Simulation summary

crystal & space group & method & crystallographic density D$_x$ [g/cm^3] & energy relative to competing phases [meV/atom] & cohesion energy [eV atom⁻¹] & total DOS at the Fermi energy [per eV per atom] \\
\hline
CoAlCrBSe6 & R3 & DFT (r2SCAN) & 5.44 & 86 & 3.85 & 0.28 \\